crystal	symmetry	method	E_f [eV per atom]	measured
polar orthorhombic ZrO2	-	HSE	-3.58	ZrO2 (monoclinic, P21/c): formation enthalpy = -3.8023 eV/atom (298 K)
Sr3Tm4O9	R3	r²SCAN	-3.58	-